DFT results

Q: What does MACE-MPA-0 (machine-learned potential) give for a neutral Ta vacancy (next to 5 Si, 6 Ta and 4 V) in Si6Ta5V5 (Amm2) (32-atom supercell, referenced to the pure elements)?
A: The formation energy is 3.00 eV.

Q: What does GGA-PBEsol give for S substituting for Se in a sheet of Mg2SeI2 (1 in 7)?
A: The electron affinity (EA) is 3.52 eV.

Q: What does HSE give for the (10-11) surface of Ta2NbIn2Se6 (R32) (10.1 Å film)?
A: The electron work function is 4.25 eV.

Q: What does PBEsol+D3(BJ) give for ordered GaAlTe2.5Se0.5 (P1) (remark: doubtful: it includes the strain energy of another functional's geometry)?
A: The formation enthalpy is -0.31 eV/atom.

Q: What does TM give for the (10-10) surface plane of Au2Pt (P-3m1) (film thickness 12.2 Å) (remark: doubtful: it includes the strain energy of another functional's geometry)?
A: The surface formation energy is 1.67 J/m2.

Task: estimate the optB88-vdW result for GeHfV (Fmmm).
Answer: density of states N(E) averaged over approximately EF ± 0.4 eV 0.589 states/eV per atom

Q: What does r²SCAN+SOC give for the (10-11) surface plane of Bi2CaZn2 (P-3m1) (film thickness 7.0 Å)?
A: The electron work function is 3.93 eV.

Q: What does HSE give for a F substitutional on O (site 2 of 3) in O5Ru2 (C2/c) (1-in-20 replacement)?
A: The density of states N(E) averaged over approximately EF ± 0.4 eV is 0.407 states/eV per atom.